Calculations on Cd8S6SeTe [R3m, #160] with DFT (PBEsol) yield a VRH shear modulus G of 16.17 GPa, a Hill-averaged Young's modulus of 44.28 GPa, an elastic stiffness coefficient c11 of 83.12 GPa, an elastic stiffness coefficient c12 of 45.50 GPa, an elastic stiffness coefficient c13 of 40.13 GPa and an elastic stiffness coefficient c33 of 90.07 GPa. Calculations on NiCu3Ag [Cm, #8] with PET-OMat-S (machine-learned potential) yield a VRH shear modulus G of 41.99 GPa, a Hill-averaged Young's modulus of 114.6 GPa, a highest zone-center phonon frequency of the computed cell of 220.9 cm-1, a mixing energy relative to NiCu4 and NiAg4 in the I4/m structure of 56.19 meV atom⁻¹, a Poisson's ratio νH in the Hill approximation of 0.364 and a polycrystalline longitudinal elastic wave velocity vl of 4.595 km/s.